Simulation summary

CuNiSc4Si6 [Fmm2, orthorhombic] was studied in r2SCAN, where its formation energy equals -0.71 eV per atom.
Within r2SCAN+rVV10, SnPdS [P213, cubic] is found to have a formation energy of -0.57 eV per atom.